harmonic transition-state theory on optB88-vdW//rev-vdW-DF2 predicts that the reaction CH2C* → CHC* + H* on Ni-terminated δ-Ni2Si(100) (axes b < a < c) (remark: the same calculation in rev-vdW-DF2 missed its lab check on barriers) has a log10 of the forward rate coefficient in s⁻¹ at 200 °C of 2.6, a log10 of the forward rate coefficient in s⁻¹ at 300 °C of 4.6, a log10 of the forward rate coefficient in s⁻¹ at 400 °C of 6.0 and a log10 kb (s⁻¹ per site, unit coverages) at 300 °C of 8.0.